DFT results

Crystal; Case; Functional; Remark; Transition level above valence band of orthorhombic Hf0.5Zr0.5O2 (+2/+1) [eV]
O vacancy with added H near the interface of orthorhombic Hf0.5Zr0.5O2(100) on amorphous SiO2; in o-Hf0.5Zr0.5O2, 5.9 Å away from interface 1; TASK; "one site in one model; a metastable level in HSE06; the passivant doesn't stay bonded at the defect; its depth differs with its charge; the same calculation in HSE06 missed its lab check"; 0.42